First-principles data

HSE06 predicts that CsCoMo2O8 (C2/m) has a computed VBM–CBM gap of 3.91 eV.
r²SCAN gives tetragonal YCoRhSi2 (yttrium cobalt rhodium silicide) (I-4m2, tetragonal) an yttrium 4d density of states at the Fermi energy per eV per yttrium atom of 0.60, a cobalt 3d density of states at the Fermi energy per eV per cobalt atom of 0.68, a rhodium 4d density of states at the Fermi energy per eV per rhodium atom of 0.33 and a silicon 3p density of states at the Fermi energy per eV per silicon atom of 0.21.
r2SCAN+rVV10 predicts that LiIn5Se8 (P-42m) has a ⟨q_Bader⟩(Li) of 0.88 e, a ⟨q_Bader⟩(In) of 1.12 e and a ⟨q_Bader⟩(Se) of -0.81 e.
r²SCAN gives orthorhombic ordered LaGa0.5Al1.5 (Fmmm, orthorhombic) a ρλ along the worst axis of 26.8 ×10⁻¹⁶ Ω m².
r²SCAN predicts that monoclinic LiBaAlP2 (lithium barium aluminum phosphide) (C2/m, monoclinic) has a DOS effective mass md* of the conduction band of 0.78 m_0, an effective conduction band density of states (300 K) of 1.7e+19 cm⁻³, an energy distance from the lowest conduction band to the next of 0.89 eV, an effective hole mass of 0.67 m_0, a DOS effective mass m*_DOS (holes) of 1.6 m_0 and an effective density of states in the valence band at 300 K of 5.2e+19 cm⁻³.
r²SCAN gives EuAsO3 (P21/m) an average volume per atom of 13.6 Å³/atom.
r²SCAN gives tetragonal TiMo2Ga2 intermetallic (P4/mbm, tetragonal) a nearest-neighbour spacing d(Ga–Ga) of 2.43 Å, a distance between the nearest molybdenum and gallium atoms of 2.54 Å and a distance between the nearest titanium and gallium atoms of 2.63 Å.
r2SCAN+U+rVV10 shifted to the HSE06 gap predicts that FeUCl6 (C2/m) has a nb(589 nm) of 1.82, a refractive index n for 589 nm light polarised at 16° to the c axis of 1.89 and a principal refractive index at 589 nm (34° from a) of 1.91.
r2SCAN+U gives rhombohedral NiCr3O6 (nickel chromium oxide) (R3, rhombohedral) a net magnetic moment μ of 0.00 Bohr magnetons per atom.
r²SCAN gives SrSnO3 (P21/c) a distance between the nearest tin and oxygen atoms of 1.99 Å and a distance between the nearest strontium and oxygen atoms of 2.44 Å.
r²SCAN gives orthorhombic SrGeOS2 (P2_12_12_1, orthorhombic) a ratio of bulk to shear moduli (K/G) of 1.51, a longitudinal wave velocity of 4.09 km/s, a vt of 2.42 km/s, an average acoustic velocity of 2.68 km/s, a Debye temperature θD of 280 K and a κ_min of 0.61 W/m-K.
r²SCAN predicts that tetragonal Pt5Cu4Zn intermetallic (P4/mmm, tetragonal) has an average volume per atom of 13.6 Å³/atom.